| compound | symmetry | system | functional | AMSET input high-frequency relative permittivity |
|---|---|---|---|---|
| Sc₂Se₂S | No. 12 | - | perturbation theory (r2SCAN) | 8.1 |
| InGeSe | No. 166 | - | perturbation theory (r2SCAN) | 9.5 |
| Ga₄GeSb₂Se | No. 121 | - | perturbation theory (r2SCAN) | 14.5 |
| SrLi₂SiO₄ | No. 152 | - | perturbation theory (r2SCAN) | 2.8 |
| natisite-type TiLi₂SiO₅ | - | - | perturbation theory (r2SCAN+U) | 3.3 |
| hexagonal Na3P | P63/mmc | - | perturbation theory (r2SCAN) | 6.4 |
| Ge₂SeS | No. 11 | - | perturbation theory (r2SCAN) | 11.8 |
| CdHg₂S₃ | No. 9 | - | perturbation theory (r2SCAN) | 8.6 |
| Ga₂BiS₄ | No. 126 | temperature: 600, bands: hse06, carriers: electrons, doping: 19 | perturbation theory (r2SCAN) | 6.6 |
| AuBiSe | No. 29 | - | perturbation theory (r2SCAN) | 19.4 |
| Hg₂MgS₃ | No. 44 | temperature: 600, bands: hse06, carriers: electrons, doping: 19 | perturbation theory (r2SCAN) | 6.5 |
| LaF₃ | No. 194 | - | perturbation theory (r2SCAN) | 2.8 |
| Ge₃TeSe₂ | No. 156 | - | perturbation theory (r2SCAN) | 29.0 |
| LiCd2InTe4 | I-42m | - | perturbation theory (r2SCAN) | 6.9 |
| Zn₃LaAs₃ | No. 62 | - | perturbation theory (r2SCAN) | 15.3 |
| MoTeSe | No. 164 | - | perturbation theory (r2SCAN) | 14.2 |
| Sn₂SiSe₆ | No. 15 | - | perturbation theory (r2SCAN) | 6.8 |
| TiBa₄O₆ | No. 167 | - | perturbation theory (r2SCAN) | 4.3 |
| MgHgS2 | P-4m2 | - | perturbation theory (r2SCAN) | 5.6 |
| MgCu₂SiTe₄ | No. 121 | - | perturbation theory (r2SCAN) | 9.2 |
| Th₂N₂S | No. 164 | - | perturbation theory (r2SCAN) | 7.1 |
| ZnHgTe₂ | No. 115 | - | perturbation theory (r2SCAN) | 10.4 |
| InMg₂SbN₄ | No. 31 | - | perturbation theory (r2SCAN) | 5.5 |
| WCaO₄ | No. 88 | - | perturbation theory (r2SCAN) | 3.6 |